ErRuO4 (erbium ruthenium oxide) in P-1, No. 2; DFT (r2SCAN) (remark: 4f moments left out); maximum on-site magnetic moment 1.38 μB; Js 0.00 T; magnetic energy difference ΔE = E_other − EFM (lowest-energy other order) -165 meV per magnetic atom
intermetallic CoIr in P-6m2, No. 187; DFT (r2SCAN); maximum on-site magnetic moment 2.16 μB; Js 1.17 T; absolute spin polarisation at the Fermi level 43 %; magnetic energy difference ΔE = E_other − EFM (lowest-energy other order) 47 meV per magnetic atom
NbVS3 (niobium vanadium sulfide) in P-3c1, No. 165; r2SCAN+rVV10; maximum on-site magnetic moment 1.76 μB; Js 0.05 T; absolute spin polarisation at the Fermi level 67 %
intermetallic NiPd2Au2 in C2/m, No. 12; DFT (r2SCAN); maximum on-site magnetic moment 1.08 μB; Js 0.18 T; absolute spin polarisation at the Fermi level 52 %; magnetic energy difference ΔE = E_other − EFM (lowest-energy other order) 9 meV per magnetic atom
Ti3FeN in Pm-3m; DFT (PBEsol); maximum on-site magnetic moment 2.22 μB; Js 0.33 T; absolute spin polarisation at the Fermi level 18 %; magnetic energy difference ΔE = E_other − EFM (lowest-energy other order) 31 meV per magnetic atom
SnV2O5 (tin vanadium oxide) in Cc, No. 9; r2SCAN+U+rVV10; maximum on-site magnetic moment 1.50 μB; Js 0.00 T; magnetic energy difference ΔE = E_other − EFM (lowest-energy other order) -7 meV per magnetic atom
Nb2MoTe4 (niobium molybdenum telluride) in I4/mmm, No. 139; r2SCAN+rVV10; maximum on-site magnetic moment 0.97 μB; Js 0.00 T; absolute spin polarisation at the Fermi level 0.00 %; magnetic energy difference ΔE = E_other − EFM (lowest-energy other order) -16 meV per magnetic atom
InTi2RuO5 (indium titanium ruthenium oxide) in Cmcm, No. 63; r2SCAN+U; maximum on-site magnetic moment 0.38 μB; Js 0.01 T; absolute spin polarisation at the Fermi level 45 %; magnetic energy difference ΔE = E_other − EFM (lowest-energy other order) -6 meV per magnetic atom
LiHg6Os7O24 in P-1; r2SCAN+rVV10 (remark: the magnetic order is undecided); maximum on-site magnetic moment 1.16 μB; Js 0.03 T; absolute spin polarisation at the Fermi level 0.00 %
rhombohedral perovskite LaCuO3; hybrid DFT (HSE06); maximum on-site magnetic moment 0.99 μB; Js 0.00 T
Mn2Te2Se in Cmcm; r2SCAN+rVV10 (remark: the magnetic order is undecided); maximum on-site magnetic moment 3.98 μB; Js 0.00 T; absolute spin polarisation at the Fermi level 0.00 %
Ag4NiTe4 (silver nickel telluride) in P-1, No. 2; r2SCAN+rVV10 (remark: the magnetic order is undecided); maximum on-site magnetic moment 0.51 μB; Js 0.02 T; absolute spin polarisation at the Fermi level 18 %; magnetic energy difference ΔE = E_other − EFM (lowest-energy other order) 0.0 meV per magnetic atom
Ni2Ga2O5 (nickel gallium oxide) in C2/m, No. 12; r2SCAN+U (remark: the magnetic order is undecided); maximum on-site magnetic moment 1.70 μB; Js 0.00 T; magnetic energy difference ΔE = E_other − EFM (lowest-energy other order) -43 meV per magnetic atom
L10 MnGa; DFT (r2SCAN); maximum on-site magnetic moment 3.45 μB; Js 0.00 T; absolute spin polarisation at the Fermi level 0.00 %; magnetic energy difference ΔE = E_other − EFM (lowest-energy other order) -75 meV per magnetic atom [expt.: MnGa (L1_0, P4/mmm): saturation magnetisation 0.78 T]
Ag2InSbO6 in P-1, No. 2; r2SCAN+rVV10; maximum on-site magnetic moment 0.31 μB; Js 0.00 T; absolute spin polarisation at the Fermi level 0.00 %
MoSbO4 in I41md, No. 109; hybrid DFT (HSE06) (remark: the magnetic order is undecided); maximum on-site magnetic moment 1.60 μB; Js 0.00 T